When gaseous GaH2(NMe3) (name: dihydrido(trimethylamine)gallium) is calculated with ωB97M-V without VV10//ωB97X-D3(BJ), the permanent dipole moment is 4.70 D.